Computed values

Formula	Symmetry	System	Theory	Remark	Result
monoclinic B3PAsSb	Cm, #8	neutral phosphorus-on-arsenic antisite (PAs), supercell of 36 atoms	HSE06 hybrid DFT	-	calculated largest spacing between adjacent energy levels near the Fermi level 1.274 eV; calculated energy separation between the highest filled and lowest empty states 1.274 eV
(010)-oriented monoclinic Bi4S5Se surface	C2/m, #12	4.0 Å thin film	DFT (PBEsol)	-	ionisation energy 5.41 eV
tetragonal Sc2Rh5P2	P4/mmm, #123	neutral scandium self-interstitial (Sc_i), 36-site supercell, all Δμ = 0 relative to the elemental phases	PET-OMat-S (machine-learned potential)	-	formation energy 3.52 eV
orthorhombic FeCo2Si2	Pmma, #51	-	DFT (PBEsol)	-	average volume per atom 11.4 Å3/atom
monoclinic GaAlS2Se	Cm, #8	cadmium substitutional on aluminum (CdAl), 1 in every 6 substituted	r2SCAN meta-GGA	-	length of lattice vector a 12.54 Å; cell length b 3.751 Å; c lattice constant 5.528 Å; doped-site bond distance d_avg, averaged over the 4 nearest neighbours 2.550 Å; relative change in volume per atom 1.774 %
rhombohedral Sr4NiO6	R-3c, #167	-	r2SCAN meta-GGA	-	E_form -2.50 eV/atom
Zn2Al3	P-3m1	Ni substituting for Al (next to 6 Al and 6 Zn), 1 in 21	r²SCAN+SOC	-	electronic density of states near the Fermi level (within about 0.4 eV) 0.382 states/eV per atom
D024 TiPd3	-	niobium substitutional on titanium (NbTi) (site 1 of 2), 1 in every 12 substituted	r2SCAN meta-GGA	-	length of lattice vector a 5.508 Å; c lattice constant 9.014 Å; doped-site bond distance d_avg, averaged over the 12 nearest neighbours 2.760 Å; relative change in volume per atom 0.333 %
tetragonal CdIn2SnP4	I-42m, #121	-	r2SCAN meta-GGA	-	calculated density 4.736 g/cc; mean distance to the closest neighbouring atom 2.537 Å; length of lattice vector a 5.919 Å; c lattice constant 11.70 Å; mean P–neighbor distance (4 nearest neighbors) 2.553 Å
trigonal ZrTiSe2Te2	P3m1, #156	sulfur substitutional on tellurium (STe) (next to 3 Ti), 1 in every 8 substituted	DFT-LDA	-	electronic density of states near the Fermi level (within about 0.4 eV) 0.454 states/eV per atom
monoclinic PtPdSe4	C2/m, #12	-	optB86b-vdW	-	electronic density of states near the Fermi level (within about 0.2 eV) 0.351 states/eV per atom
Sc4SiPS2	I-4m2	(100) surface, 7.9 Å film	r²SCAN+rVV10	doubtful: it includes the strain energy of another functional's geometry	surface energy σ 0.96 J m-2